Computed values

According to ωB97M-V//ωB97X-D3(BJ), gaseous Mn(NH2)(CO)3 (name: amidotricarbonylmanganese) has a contribution of manganese 3d atomic orbitals to the molecular orbital holding the excess electron in the relaxed anion of 63 %, a contribution of carbon 2p atomic orbitals to the molecular orbital holding the excess electron in the relaxed anion of 16 %, a contribution of carbon 2s atomic orbitals to the molecular orbital holding the excess electron in the relaxed anion of 8 %, a contribution of oxygen 2p atomic orbitals to the molecular orbital holding the excess electron in the relaxed anion of 7 %, a share of the attached electron's orbital in the relaxed anion not accounted for by the isolated atoms' occupied shells of 5 % and an RMS radius of the excess-electron orbital in the relaxed anion of 1.5 Å.